At the DFT-PBEsol level, Ru solute at the Σ19 (116)/[1-10] symmetrical tilt grain boundary of bcc Mo (one impurity atom per 0.61 nm²) (remark: the same calculation in r2SCAN missed its lab check) shows an impurity segregation energy from substitutional solution in bulk molybdenum, energetically most favourable site (negative if bound) of -1.11 eV.
At the DFT (r2SCAN) level, fluorine segregated at the Mo(001)∥TiN(001) coincidence interface (solute replacing the most compressed Mo atom, one per 0.79 nm², 8:9 surface-cell coincidence, 45° rotation, strain on TiN -0.7% and -0.7%) (remark: not checked against measurements; an idealized interface, with no sites tried inside the TiN; the solute relaxes over 1 Å off that site) shows an E<sub>seg</sub> relative to a substitutional site in bulk Mo (negative if bound) of -2.86 eV.
At the DFT (r2SCAN) level, W at the coincidence interface of Mo(110) with O-terminated α-quartz SiO2(0001) (one solute atom per 1.19 nm², matched at 17:6 surface cells, rotated by 4.7°, SiO2 strained by -0.9% and -4.3%) (remark: not checked against measurements; an idealized interface, with no sites tried inside the SiO2; the partner has distorted) shows an impurity segregation energy from substitutional solution in bulk molybdenum, energetically most favourable site (negative if bound) of -0.02 eV.
At the DFT-PBEsol level, Al at the coincidence interface of Mo(110) with Si-terminated 3C-SiC(111) (one solute atom per 0.84 nm², matched at 6:5 surface cells, rotated by 19.5°, SiC strained by 2.3% and 0.2%) (remark: not checked against measurements; an idealized interface, with no sites tried inside the SiC) shows an impurity segregation energy from substitutional solution in bulk molybdenum, energetically most favourable site (negative if bound) of 0.11 eV.